Calculated properties

| Compound | Symmetry | System | Theory | Remark | Result |
|---|---|---|---|---|---|
| single W atom adsorbed at an A-type, square-microfaceted step of Pt(111) | - | - | r2SCAN+rVV10 | this method missed its lab check on metal adatoms; the adatom is metastable, as it's lower once it enters or rearranges the surface; the slab's magnetism may be an artefact | adsorption energy at the step foot, relative to the free atom (negative = bound) -7.799 eV |
| wet-chemical oxidation of the Ge-H bond in GeH(GeH₃)₂-H (cluster model for Ge) with an aqueous H₂O₂ solution | - | no further explicit waters, etchant at 1 mol/L, one-step oxidation | ωB97M-V/SMD//B3LYP-D4 | this method missed its lab check; a closed shell was kept, though an open one is lower; probably too high, as this functional overestimates saddles with a long O-O bond | Gibbs energy of the transition state relative to the separated reactants (Ge-O forms, H-O forms, Ge-H breaks, O-O breaks and H transfer, 25 °C) 162.6 kJ/mol |
| zinc-blende gallium(III) arsenide | F4̄3m, #216 | point defect Li(Ga), charge state -2, free-carrier scattering neglected | HSE06 (partly with r2SCAN force constants) + T-matrix and Boltzmann transport | the same calculation in r2SCAN missed its lab check on dopants that give free carriers; the defect's scattering is probably a little low; the change in the bonds probably reaches beyond the atoms calculated; from a small supercell, whose images affect the defect strongly | defect concentration at which κ_latt(300 K) is 10% below its defect-free value 9.9e+18 cm^-3; defect concentration at which κ_latt(300 K) is 50% below its defect-free value 1.3e+20 cm^-3 |
| amorphous InGaZnO₄ cooled from the melt at 3 K/ps | - | O atom (bonded to 1 In, 1 Ga and 1 Zn at 1.85 to 2.09 Å), quenched, defect-free, sample ID 4 | HSE06 on r2SCAN geometries | such values missed their lab check; a learned potential made the glass | ¹⁷O quadrupolar coupling constant C_Q 5.61 MHz |
| delta-titanium mononitride | - | point defect Ag(Ti) | GGA-PBEsol | not checked against measurements | V_rel 5.9 Å3; strain derivative of the formation energy under tensile biaxial strain in the (001) plane -178 meV/%; dE_f/dε (uniaxial stress ∥ [100], tensile ε > 0) -74 meV/% |
| bare CoSi2(111), ending in a Si-Co-Si trilayer | - | surface Co atom (bonded to 7 Si, and to Ti of the adsorbate; 0.4 Å below the adsorbate-free surface's top heavy atom) beside intact adsorbed TiCl4, coverage 0.91 per nm² | RPBE ΔSCF on r2SCAN+rVV10 geometries | its lab check passed, but had no case like this; at best metastable, as a reacted form is lower | ΔBE(Co 2p3/2) vs. the substrate peak 0.19 eV |
| amorphous In-Ga-Zn-O (In:Ga:Zn = 5:1:6) | - | O atom (neighbours Zn at 1.91 Å (which has 4 O), In at 2.15 Å (5 O), In at 2.35 Å (6 O), In at 2.43 Å (6 O); 2.79 Å from the defect) at an O vacancy (charge +2; the missing O was bonded to 2 In and 2 Zn; nearest metals Zn at 1.9 Å, In at 2.2 Å, In at 2.3 Å, Zn at 2.6 Å and Ga at 3.2 Å) | r²SCAN | such values missed their lab check; a learned potential made the glass; the sign means little, as η is near 1 | ¹⁷O quadrupolar coupling constant C_Q 3.17 MHz; quadrupolar asymmetry parameter ηQ 0.88 |
| tetragonal barium titanium oxide | - | point defect La(Ba) | r2SCAN with HSE06 band edges + a hydrogenic model with r2SCAN's band mass | the perfect host is probably unstable at 0 K; less sure for a partly filled d or f shell; the host's gap is unsure; this method missed its lab check | charge-state transition level (1+/0) referenced to the VBM 3.31 eV; charge-state transition level (1+/0) under the CBM 0.00 eV |
| orthorhombic NiSi (nickel monosilicide) | Pnma, #62 | MnP prototype, b < a < c setting, isotropic in-plane tensile strain in (001), perpendicular direction free to relax | r²SCAN | - | Ni–Ni bond length (most elongated bond, biaxial strain ε = 0%) 2.644 angstrom; Ni–Ni bond length (most elongated bond, biaxial strain ε = 0.8%) 2.664 angstrom; Ni–Ni bond length (most elongated bond, biaxial strain ε = 2%) 2.693 angstrom; Ni–Ni bond length (most elongated bond, biaxial strain ε = 4%) 2.742 angstrom; Ni–Ni bond length (most elongated bond, biaxial strain ε = 6%) 2.792 angstrom; Ni–Ni bond length (most elongated bond, biaxial strain ε = 8%) 2.842 angstrom |
| the aqueous cleavage of the Si-O bond of SiF3-OSi(OH)3 (a cluster model of SiO2) by H2F3⁻ | - | 3 further explicit waters, etchant at 1 mol/L, associative path | ωB97M-V/C-PCM//B3LYP-D4 | this method missed its lab check | ΔG‡ of TS4 measured from the separated reactants at 25 °C (Si–O scission and H transfer) -16.5 kJ mol⁻¹; Gibbs free energy of the product complex relative to the separated reactants at 25 °C -45.5 kJ mol⁻¹ |
| homogeneous gas-phase silylation step WOCl₄ + SiHCl₃ → WO(SiCl₃)Cl₃ + HCl | - | - | ωB97M-V//ωB97X-D3(BJ) | not checked against measurements | enthalpy of reaction at 298 K 64.7 kJ mol⁻¹; Gibbs free energy change for the reaction at 100 °C and 1 bar 70.9 kJ mol⁻¹; Gibbs free energy change for the reaction at 200 °C and 1 bar 73.2 kJ mol⁻¹; Gibbs free energy change for the reaction at 300 °C and 1 bar 75.5 kJ mol⁻¹; Gibbs free energy change for the reaction at 400 °C and 1 bar 77.9 kJ mol⁻¹ |
| amorphous WO₃ with an OH density of 4.1 nm⁻², as a model of native W oxide | - | reaction MoF6 → MoF5* + F*, 10 Pa gas pressure, 1.46 nm² cell | transition-state theory on rev-vdW-DF2//r2SCAN+rVV10 | this method missed its lab check on sticking probabilities; from a constrained structure, not a true saddle; one patch of a glass that a learned potential made; the product can fall back, so it assumes a further step that takes 1 s; with estimated vibrations | log10 of the net turnover frequency in s⁻¹ at 150 °C, neglecting competing reactions -4.5; log10 of the net turnover frequency in s⁻¹ at 250 °C, neglecting competing reactions -6.1; log10 of the net turnover frequency in s⁻¹ at 350 °C, neglecting competing reactions -7.2; log10 of the net turnover frequency in s⁻¹ at 450 °C, neglecting competing reactions -7.9 |
| Ni4 cluster adsorbed on monolayer WS₂ | - | most stable configuration found, no reaction with the surface | r2SCAN+rVV10 | this method missed its lab check | cluster binding energy per atom vs. separated adatoms on the surface (positive = bound) 0.13 eV; ΔE for detaching one adatom to infinite separation on the surface 0.18 eV; E/atom above the bulk metal 1.73 eV; per-atom atomization energy of the supported cluster, to free atoms and the bare surface 3.12 eV; fragmentation energy, N → 2 + 2 atoms, both fragments adsorbed 0.33 eV |
| orthorhombic MoP₂ (molybdenum diphosphide) | Cmc2₁, #36 | - | optB88-vdW//rev-vdW-DF2 | not checked against measurements | harmonic formation enthalpy at 298 K relative to solid Mo and black P -0.509 eV per atom |
| CHCHNH on Al/Ni-terminated NiAl(110) | - | - | rev-vdW-DF2 | - | shortest adsorbate-to-substrate C–Ni bond distance 2.00 angstrom; shortest adsorbate-to-substrate C–Al bond distance 2.09 angstrom; shortest adsorbate-to-substrate N–Al bond distance 1.91 angstrom; d(C–H) in the adsorbate 1.10 angstrom; intramolecular C–C bond length of the adsorbed species 1.41 angstrom; d(C–N) in the adsorbate 1.33 angstrom |
| bilayer of MoSSe (Se-Mo-S from the bottom) on WSe2 with its upper layer shifted 5/6 of the cell's long diagonal from AbA AbA stacking | - | sites lettered from the bottom, anions in capitals, strained to a common lattice, AbA BcB is at 1/3 | r2SCAN+rVV10 | not checked against measurements | energy relative to AbA BcB stacking 41.94 meV per unit cell; interlayer distance between facing atomic planes 3.632 angstrom; electrostatic potential difference (vacuum above minus vacuum below) -740.4 mV |
| splitting of chemisorbed CH₂CH into adsorbed CH₂C and a hydrogen adatom on Si-terminated Mo₅Si₃(110) | - | - | optB88-vdW//rev-vdW-DF2 | not checked against measurements | reaction energy with each species adsorbed separately -0.19 eV |
| WSi₂ (tungsten disilicide) | - | (3 2 1̄) face, C11b structure, unreconstructed, vicinal to (110), second lowest-energy edge termination in PBEsol at midway chemical potentials, whose least coordinated atom is Si with 5 neighbours, with 1 more Si atom per period than the crystal and its terraces would have | r2SCAN+rVV10 on rescaled PBEsol geometries | not checked against measurements | work function Φ 4.81 eV |
| alpha-quartz silicon dioxide | P3₂21, #154 | point defect Mg(Si), charge -1, spin 1/2, about C1 symmetry, nucleus: Si with 4 O at 1.57 to 1.64 Å, 3.99 Å from the atom with the most spin | DD-PBE0 on HSE06 geometries | HSE06, which gave the structure, may spread the hole too far | N↑ − N↓ in the atom's Voronoi cell 0.000 electrons |
| hexagonal AlTi₂N | P6₃/mmc, #194 | W diffusion via vacancies, on the Al sublattice, in a pair with one Al vacancy | RPBE on r2SCAN geometries | the same calculation in r2SCAN missed its lab check; diffusion in real samples may be far faster | activation energy of diffusion with equilibrium vacancies, referenced to bulk Al 3.94 eV |
| interstitial Li in amorphous GeO₂ | - | midgap Fermi level | r²SCAN | not checked against measurements; a learned potential made the glass | thermodynamically stable charge state 1 e |
| gas-phase dissociative electron attachment e⁻ + BMe2(PH3) → BMe2⁻ + PH3 | - | - | CCSD(T)//ωB97X-D3(BJ) | not checked against measurements | thermodynamic threshold (T = 0 K) 0.72 eV |
| As-terminated GaAs(001) capped with Al₂O₃ | - | As atom (bonded to 1 H at 1.52 Å, 2 Ga at 2.44 to 2.48 Å and 1 Al at 2.79 Å; 1.0 Å into the GaAs from the interface) in a stack | HSE06 ΔSCF | atoms' shifts narrowly missed their lab check; one small model of the interface | ΔEB(As 3d) referenced to the average line position inside the GaAs -0.01 eV |
| the reaction Co(iPr-amd)2* + O* → Co(iPr-amd)* + CH3CH(CH3)NC(CH3)(O)NCH(CH3)CH3* on Co(0001) | - | iPr-amd: N,N'-diisopropylacetamidinate | optB88-vdW//rev-vdW-DF2 | this method puts whole depositions too far uphill | reaction energy with each species adsorbed separately 1.13 eV |